First-principles data

W<sub>2</sub>Ce<sub>3</sub>N<sub>6</sub> in I4/mmm, no. 139; DFT-r2SCAN; theoretical band gap: 0.00 eV
PaEr<sub>2</sub>Rb<sub>2</sub>Te<sub>6</sub> in C2/m, no. 12; DFT-HSE06 (remark: 4f levels left out); theoretical band gap: 1.96 eV
AlSbO<sub>3</sub> in P2<sub>1</sub>2<sub>1</sub>2<sub>1</sub>, no. 19; DFT-HSE06; theoretical band gap: 5.19 eV
CrBiO<sub>4</sub>Cl in C2/m, no. 12; DFT-HSE06; theoretical band gap: 3.17 eV